Compound & Case & Theory & Remark & log10 of the Eyring rate constant per bond (s⁻¹) at 80 °C and 1 M etchant \\
\hline
aqueous-phase splitting of the Ga(OH)$_{2}$(H$_{2}$O)-OZn(OH)(H$_{2}$O)$_{2}$ cluster at its Ga-O linkage by HF (model for IGZO, ITO and other In, Ga, Zn or Sn oxides) & 3 further explicit waters, etchant at 1 mol/L, a path on which the metal first binds the new group & PBE0-D3(BJ)/SMD//B3LYP-D4 & this method missed its lab check; the change with temperature is unreliable; the metal has fewer neighbors than in many solids, so may react far more easily than its film; the metal may hold too few waters; ωB97M-V's barriers on metals are below measured ones; forms with a further bridge, which can be much lower, were left out & 8.1 \\